Crystal & Symmetry & Case & Theory & Remark & Substitution energy [eV] \\
\hline
MgCu$_2$GeTe$_4$ & I$\bar{4}$2m, no. 121 & substitutional Cd on the Cu site, site fraction 1/8 & SevenNet-0 (machine-learned potential) & - & -0.62 \\
Ag8As & I4/mmm & Pd substituting for Ag (next to 10 Ag and 2 As), 1 in 24 & HSE06 & - & -0.58 \\
ZrSnPt$_3$Se$_{10}$ & P3m1, no. 156 & substitutional Bi on the Se site (site 7 of 10), site fraction 1/30 & HSE06+D3(BJ) & - & 0.51 \\
MgYPd$_5$P$_2$ & P4/mmm, no. 123 & substitutional Ni on the Pd site (14-fold site), site fraction 1/20 & MACE-MPA-0 (machine-learned potential) & - & 0.93 \\
Mo$_2$VSnS$_8$ & P3m1, no. 156 & substitutional Sb on the Mo site (site 1 of 2), site fraction 1/6 & rVV10 & - & 3.95 \\
Hf$_3$Zr$_2$C$_4$N & R$\bar{3}$m, no. 166 & substitutional P on the N site, site fraction 1/4 & MACE-MPA-0 (machine-learned potential) & - & 2.39 \\
CsCl-type RuSi & Pm-3m & In substituting for Si, 1 in 16 & r2SCAN+SOC & - & 1.81 \\
MgAg2GeS4 & Pmn21 & Si substituting for Ge, 1 in 4 & PET-OMat-S (machine-learned potential) & - & -0.93 \\
BaNi$_4$O$_8$ & R$\bar{3}$m, no. 166 & substitutional Si on the O site (site 1 of 2), site fraction 1/16 & GGA-PBEsol & doubtful: a label or description may not fit the structure that was computed & -2.26 \\
SiTe & P$\bar{3}$m1, no. 164 & substitutional I on the Te site (site 3 of 3), site fraction 1/24 & SCAN+rVV10 & - & 0.32 \\
Mg3Zn5S5Se3 & Pm & As substituting for Se (site 3 of 3), 1 in 6 & GGA-PBEsol & - & 2.21 \\
Ca$_4$OCl$_6$ & P6$_3$mc, no. 186 & substitutional S on the O site, site fraction 1/4 & GGA-PBEsol & - & 3.32 \\
RhCu$_3$Al$_6$ & P3m1, no. 156 & substitutional In on the Al site (site 1 of 6), site fraction 1/18 & r2SCAN+SOC & - & 0.60 \\
Zr2PS2 & R-3m & I substituting for S, 1 in 14 & r2SCAN+D3(BJ) & - & 0.57 \\
SrMg2Au & Cmcm & K substituting for Sr, 1 in 8 & r2SCAN+SOC & doubtful: it includes the strain energy of another functional's geometry & 1.16 \\
Ta$_5$VCN$_5$ & P3m1, no. 156 & substitutional W on the vanadium site, site fraction 1/4 & TM & doubtful: it includes the strain energy of another functional's geometry & 1.22 \\
La2RuNi3Si4 & P-4m2 & Pd substituting for Ru, 1 in 4 & r²SCAN & - & 0.09 \\
Cd$_2$HgS$_2$Se & Cmc2$_1$, no. 36 & substitutional Ga on the Hg site, site fraction 1/6 & GGA-PBEsol & - & -0.26 \\
SnGe$_2$ & Pmm2, no. 25 & substitutional Bi on the Sn site (site 2 of 4), site fraction 1/8 & MACE-MPA-0 (machine-learned potential) & - & 0.43 \\
La$_8$P$_3$NS$_3$ & R$\bar{3}$m, no. 166 & substitutional Se on the S site, site fraction 1/6 & r²SCAN & - & 0.43 \\
hexagonal WC & P-6m2 & Pb substituting for W, 1 in 18 & r²SCAN & - & 8.00 \\
HfSe$_3$ & P2$_1$/m, no. 11 & substitutional Ni on the Se site (site 1 of 3), site fraction 1/24 & r2SCAN+rVV10 & - & 1.09 \\
bixbyite In$_2$O$_3$ & Ia$\bar{3}$, no. 206 & substitutional Ca on the In site (site 1 of 2), site fraction 1/16 & LDA & doubtful: it includes the strain energy of another functional's geometry & -1.01 \\
LiZrRhSn & F-43m & Pd substituting for Rh, 1 in 8 & r²SCAN & - & 1.31 \\
Ca2SnO4 & Pbam & Ta substituting for Sn, 1 in 4 & WC & doubtful: it includes the strain energy of another functional's geometry & -3.24 \\
TaNiSi & R$\bar{3}$m, no. 166 & substitutional Ge on the Si site, site fraction 1/8 & r2SCAN+SOC & - & 0.49 \\
Cu$_2$ZnSiSe$_4$ & Pmn2$_1$, no. 31 & substitutional Nb on the Si site, site fraction 1/4 & vdW-DF2 & doubtful: it includes the strain energy of another functional's geometry & -0.67 \\
InBiS & - & substitutional Se on the S site in a sheet, site fraction 1/12 & r²SCAN & - & 0.06 \\
Ti$_5$Se$_4$ & I4/m, no. 87 & substitutional Cl on the Se site, site fraction 1/12 & r2SCAN+SOC & doubtful: it includes the strain energy of another functional's geometry & 0.74 \\
kesterite-type Cu$_2$ZnGeTe$_4$ & - & substitutional Al on the Ge site, site fraction 1/5 & PET-OMAD-S (machine-learned potential) & - & -0.96 \\
La$_{12}$AgAl$_3$ & P4/mmm, no. 123 & substitutional Ga on the Al site (site 2 of 2), site fraction 1/6 & PET-MAD-S 1.6 (machine-learned potential) & - & -0.23 \\
ScPt$_6$Zn & P4/mmm, no. 123 & substitutional Ga on the Zn site, site fraction 1/4 & r2SCAN+SOC & doubtful: it includes the strain energy of another functional's geometry & -0.35 \\